A sheet of monoclinic Bi1 Sb5 Te9 [Cm] (1 layer) was studied in PET-MAD-S 1.6+D3(BJ) (machine-learned potential), where its cleavage energy equals 0.3 J/m².
A sheet of orthorhombic F8 Sn1 Ti1 [Cmmm] (2 layers) was studied in PET-OMAD-S+D3(BJ) (machine-learned potential), where its cleavage energy equals 0.3 J/m².
A sheet of monoclinic S1 Se1 Sn1 [C2/m] (3 layers) was studied in PBE+D3(BJ), where its cleavage energy equals 0.4 J/m².
A sheet of trigonal As1 Br1 Zr1 [P3m1] (3 layers) was studied in PBE+D3(BJ), where its cleavage energy equals 0.5 J/m².
A sheet of orthorhombic ordered W0.5Mo0.5S2 [Pmmn] (2 layers) was studied in PBE+D3(BJ), where its cleavage energy equals 0.6 J/m².
A sheet of monoclinic ordered In0.75Ga0.25Se [Cm] (2 layers) was studied in PBE+D3(BJ), where its cleavage energy equals 0.3 J/m².
A sheet of tetragonal O4 Pb1 Sn3 [P4mm] (2 layers) was studied in PBE+D3(BJ), where its cleavage energy equals 0.6 J/m².
Within rev-vdW-DF2, a sheet of orthorhombic As1 Br1 Sn2 [Pmn2_1] (1 layer) is found to have a cleavage energy of 0.3 J/m².
Within PBE+D3(BJ), a sheet of 2H-VS2 [P6_3/mmc] (1 layer) is found to have a cleavage energy of 0.6 J/m².
A sheet of monoclinic ordered W0.5Mo0.5S0.5Se1.5 [Cm] (1 layer) was studied in PBE+D3(BJ), where its cleavage energy equals 0.5 J/m².
Within PBE+D3(BJ), a sheet of trigonal ordered GaTe0.5Se0.5 [P3m1] (3 layers) is found to have a cleavage energy of 0.3 J/m².
Within PET-OMAD-S+D3(BJ) (machine-learned potential), a sheet of rhombohedral Mo1 S1 Te1 [R3m] (2 layers) is found to have a cleavage energy of 1.1 J/m².
Within r²SCAN+D3(BJ), a sheet of monoclinic Bi1 Sb1 Se1 Te2 [P2/m] (2 layers) is found to have a cleavage energy of 0.3 J/m².
A sheet of monoclinic ordered SnSe0.75S1.25 [Cm] (2 layers) was studied in MACE-MPA-0+D3(BJ) (machine-learned potential), where its cleavage energy equals 0.4 J/m².
Within r²SCAN+D3(BJ), a sheet of CdCl2 [R-3m] (3 layers) is found to have a cleavage energy of 0.2 J/m².
A sheet of rhombohedral Ge1 Sb2 Te4 [R3m] (1 layer) was studied in rev-vdW-DF2, where its cleavage energy equals 0.4 J/m².
Within PBE+D3(BJ), a sheet of rhombohedral ordered In0.5Ga0.5S [R3m] (3 layers) is found to have a cleavage energy of 0.3 J/m².
A sheet of SnGeBi4Se8 [Cm] (2 layers) was studied in r²SCAN+D3(BJ), where its cleavage energy equals 0.4 J/m².
A sheet of monoclinic ordered Hf0.5Zr0.5S2 [C2/m] (2 layers) was studied in rev-vdW-DF2, where its cleavage energy equals 0.3 J/m².
Within DFT-LDA, a sheet of trigonal ordered In0.5Ga0.5Se0.5Te0.5 [P3m1] (2 layers) is found to have a cleavage energy of 0.2 J/m².
Within r²SCAN+rVV10, a sheet of rhombohedral Br2 Ni1 [R-3m] (2 layers) is found to have a cleavage energy of 0.2 J/m².
A sheet of monoclinic Pt1 S2 Se2 Sn1 [C2/m] (2 layers) was studied in PET-MAD-S 1.6+D3(BJ) (machine-learned potential), where its cleavage energy equals 0.3 J/m².
A sheet of hexagonal ordered In0.5Ga0.5Te [P6_3mc] (2 layers) was studied in r²SCAN+D3(BJ), where its cleavage energy equals 0.2 J/m².
A sheet of Hf2ZrS6 [C2/m] (1 layer) was studied in MACE-MPA-0+D3(BJ) (machine-learned potential), where its cleavage energy equals 0.4 J/m².
Within rVV10, a sheet of graphite (C) [P63/mmc] (5 layers) (remark: doubtful) is found to have a cleavage energy of 0.5 J/m².
A sheet of 2H-SnS2 [P-3m1] (1 layer) was studied in PET-OMAD-S+D3(BJ) (machine-learned potential), where its cleavage energy equals 0.5 J/m².
Within rVV10, a sheet of rhombohedral ordered In0.5Ga0.5Se [R3m] (1 layer) is found to have a cleavage energy of 0.3 J/m².
A sheet of ScInSe3 [P3m1] (1 layer) was studied in PET-MAD-S 1.6+D3(BJ) (machine-learned potential), where its cleavage energy equals 0.4 J/m².
A sheet of monoclinic ordered Sb2S1.5Se1.5 [Pm] (2 layers) was studied in PBE+D3(BJ), where its cleavage energy equals 0.5 J/m².
A sheet of monoclinic S4 Sn1 Zr1 [P2/m] (1 layer) was studied in rev-vdW-DF2, where its cleavage energy equals 0.4 J/m².
A sheet of monoclinic In3 S1 Se1 Te1 [Cm] (1 layer) was studied in PET-MAD-S 1.6+D3(BJ) (machine-learned potential), where its cleavage energy equals 0.3 J/m².
A sheet of InTe [P-6m2] (2 layers) was studied in r²SCAN+D3(BJ), where its cleavage energy equals 0.2 J/m².